Calculated properties

Calculations on KMn2S2 (No. 139) with DFT (PBEsol) yield a formation enthalpy of -0.8 eV atom⁻¹.

With BEEF-vdW, we obtain for CsNaInBi (No. 160) a formation enthalpy of -0.3 eV atom⁻¹.

Calculations on NaTlHg2Sb2 (No. 164) with DFT (PBEsol) yield a formation enthalpy of -0.1 eV atom⁻¹.

With DFT-LDA, we obtain for Rb4ZrTiBi4 (No. 23) (remark: doubtful: it includes the strain energy of another functional's geometry) a formation enthalpy of -0.3 eV atom⁻¹.

Calculations on Y2CoPd3 (No. 166) with r2SCAN meta-GGA yield a formation enthalpy of -0.6 eV atom⁻¹.

Calculations on Ti6In6P2N (No. 12) with PET-OMat-S (machine-learned potential) yield a formation enthalpy of -0.6 eV atom⁻¹.

Calculations on Ba6SnSiO2 (No. 123) with DFT-LDA yield a formation enthalpy of -1.4 eV atom⁻¹.

Calculations on HfPtVS6 (P-31m) with PET-OMat-S (machine-learned potential) (remark: doubtful: it includes the strain energy of another functional's geometry) yield a formation enthalpy of -0.9 eV atom⁻¹.

With r2SCAN meta-GGA, we obtain for CaIn4As2 (No. 12) a formation enthalpy of -0.3 eV atom⁻¹.

Calculations on a sheet of SnMoS4 with MACE-MPA-0 (machine-learned potential) yield a formation enthalpy of -0.3 eV atom⁻¹.

Calculations on Li2CuIn (F-43m) with DFT-LDA yield a formation enthalpy of -0.2 eV atom⁻¹.

Calculations on C4F6 (No. 166) with HSE06+D3(BJ) (remark: doubtful: it includes the strain energy of another functional's geometry) yield a formation enthalpy of -1.1 eV atom⁻¹.

Calculations on K2AgCl (No. 63) with MACE-MPA-0 (machine-learned potential) yield a formation enthalpy of -1.0 eV atom⁻¹.

Calculations on RuGe2 (No. 64) with HSE06 hybrid DFT yield a formation enthalpy of -0.1 eV atom⁻¹.

With LAK, we obtain for Ga2Al2AsSb3 (No. 5) (remark: doubtful: it includes the strain energy of another functional's geometry) a formation enthalpy of -0.3 eV atom⁻¹.

Calculations on Cd4Hg3S2Se5 (No. 160) with r2SCAN meta-GGA yield a formation enthalpy of -0.4 eV atom⁻¹.